crystal; space group; functional; theoretical least direct gap [eV]
Hg2GeS4; Pmn2_1; DFT-HSE06; 2.12
SrMgSi (strontium magnesium silicide); Pnma; DFT-HSE06; 0.40
Nb2Ni3S8 (niobium nickel sulfide); Pbam; DFT-HSE06; 1.06
PdCl2 (palladium(II) chloride); Immm; DFT-HSE06; 2.52